DFT results

| Crystal | Space group | System | Method | Remark | Result |
|---|---|---|---|---|---|
| AgKGeF6 | F-43m, No. 216 | antimony substituting for germanium, 1 out of 4 | r²SCAN | doubtful: it includes the strain energy of another functional's geometry | substitution energy 2.03 eV |
| (11-20)-oriented AlGaN2 surface | P3m1, No. 156 | slab thickness = 9.4 Å | HSE06@PBE | - | calculated smallest valence-to-conduction band gap at the same k-point 3.614 eV |
| AlAgCo | P3m1, No. 156 | - | GGA-PBE | - | elastic stiffness constant C12 102.0 GPa; elastic stiffness constant C13 66.76 GPa; elastic stiffness constant C33 199.6 GPa; elastic stiffness constant C44 33.98 GPa; highest spin magnetic moment among all atomic sites 1.169 μB; Poisson's ratio (Voigt–Reuss–Hill average) 0.351 |
| Hf2CO | R-3m, No. 166 | - | GGA-PBE | - | a 3.255 Å; lattice constant c 16.09 Å |